Calculations on BaSr2CaZr2Ti2O12 [R3m] with r2SCAN+rVV10 yield a hole effective mass (harmonic mean over directions) of 1.386 m_0.
Calculations on calcium nitride fluoride [Fd-3m] with r2SCAN (remark: doubtful) yield a hole effective mass (harmonic mean over directions) of 2.972 m_0.